Simulation summary

monoclinic Mo₄Rh₂CoNi [P2₁/m] (2 + 2 superlattice) was studied in DFT-PBEsol, where its formation energy equals -0.11 eV per atom.
Within DFT (r2SCAN), hexagonal Cs₅KSbAs [P6̄m2] (1 + 1 superlattice) is found to have a formation energy of -0.46 eV per atom.
hexagonal NbMoRu₂Co₂ [P6̄m2] (1 + 1 superlattice) was studied in LAK, where its formation energy equals 0.08 eV per atom.
tetragonal bismuth tantalate [I4₁/amd] was studied in DFT (r2SCAN), where its formation energy equals -2.27 eV per atom.
Within DFT (r2SCAN), triclinic Cd₃Hg₃S₄Se₂ [P1] (1 + 1 superlattice) is found to have a formation energy of -0.49 eV per atom.
Within DFT-PBEsol, orthorhombic YZrCoNiAl [Pmm2] (2 + 2 superlattice) is found to have a formation energy of -0.44 eV per atom.
orthorhombic Pb₄Cd₂Se₃S₃ [Pmmm] (1 + 1 superlattice) was studied in DFT (r2SCAN), where its formation energy equals -0.66 eV per atom.
Within hybrid DFT (HSE06), TiCdMg2 [P4/mmm] is found to have a formation energy of 0.09 eV per atom.
Within PET-OMat-S (machine-learned potential), AuAg2S2 [I4/mmm] is found to have a formation energy of -0.04 eV per atom.
Within DFT-PBEsol, orthorhombic HfRhPdAg [Pmmm] is found to have a formation energy of -0.64 eV per atom.
triclinic Zn₂Sn₂Ge₂P₂BiAs [P1] (1 + 1 superlattice) was studied in DFT (r2SCAN), where its formation energy equals 0.03 eV per atom.
Within DFT-PBEsol, monoclinic Zn₂In₂As₂SeS [Pm] (2 + 2 superlattice) is found to have a formation energy of -0.39 eV per atom.
Within DFT (LDA), orthorhombic HfZrZnN [Amm2] (1 + 1 superlattice) (remark: doubtful: it includes the strain energy of another functional's geometry) is found to have a formation energy of -1.38 eV per atom.
Within AM05, tetragonal Sc₂HfTiRu₂Co₂ [P4mm] (1 + 1 superlattice) (remark: doubtful: it includes the strain energy of another functional's geometry) is found to have a formation energy of -0.50 eV per atom.
orthorhombic AgBi [Pmma] was studied in rSCAN (remark: doubtful: it includes the strain energy of another functional's geometry), where its formation energy equals 0.11 eV per atom.
Within DFT (r2SCAN), tetragonal MgAlY₆C₂ [P4/mmm] (2 + 2 superlattice) is found to have a formation energy of -0.46 eV per atom.
monoclinic Mg₂SnGeO₆ [C2/m] (1 + 1 superlattice) was studied in DFT (r2SCAN), where its formation energy equals -2.22 eV per atom.
Pd4TeS [P-6m2] (1 + 1 superlattice) was studied in DFT (LDA), where its formation energy equals -0.20 eV per atom.
Within DFT (r2SCAN), La2AgAuIn6 [P4mm] (1 + 1 superlattice) is found to have a formation energy of -0.55 eV per atom.
Within r2SCAN-L, tetragonal HfAg [P4/nmm] (remark: doubtful: it includes the strain energy of another functional's geometry) is found to have a formation energy of -0.08 eV per atom.
orthorhombic LaYNi₂Au [Amm2] (1 + 1 superlattice) was studied in DFT-PBEsol, where its formation energy equals -0.55 eV per atom.
Within PET-OMAD-S (machine-learned potential), orthorhombic Pb₃SnSe₂S₂ [Pmm2] (2 + 2 superlattice) is found to have a formation energy of -0.51 eV per atom.
monoclinic Ag₂InGaO₄ [P2/m] (1 + 1 superlattice) was studied in WC (remark: doubtful: it includes the strain energy of another functional's geometry), where its formation energy equals -1.17 eV per atom.
Within DFT (LDA), FeB-type titanium monoboride (remark: doubtful: it includes the strain energy of another functional's geometry) is found to have a formation energy of -0.87 eV per atom. In the lab, it shows a formation enthalpy of -38.3 kcal/mol (298 K, high-temperature equilibrium).
Within DFT-PBEsol, orthorhombic Nb₁₀CuAg [Cmmm] (1 + 1 superlattice) is found to have a formation energy of 0.08 eV per atom.
trigonal BaSrZr₂As₄ [P3̄m1] (2 + 2 superlattice) was studied in DFT-PBEsol, where its formation energy equals -1.15 eV per atom.
Within MACE-MPA-0 (machine-learned potential), tetragonal Y₂BiO₂ [I4/mmm] is found to have a formation energy of -2.77 eV per atom.
cubic La₂AgPb [Fm3̄m] was studied in AM05, where its formation energy equals -0.43 eV per atom.
Within SevenNet-l3i5 (machine-learned potential), Co4Al4GaGe [P-3m1] (2 + 2 superlattice) is found to have a formation energy of -0.49 eV per atom.
rhombohedral Sc₄AuCu₂Cd [R3̄m] was studied in hybrid DFT (HSE06), where its formation energy equals -0.43 eV per atom.
Within DFT-PBEsol, monoclinic Ca₄AgAuO₆ [C2/m] (2 + 2 superlattice) is found to have a formation energy of -2.07 eV per atom.
HgGeSe [Pmmn] was studied in DFT (r2SCAN) (remark: doubtful: it relaxed to a cell whose proportions differ from the given one's by over 8%), where its formation energy equals -0.09 eV per atom.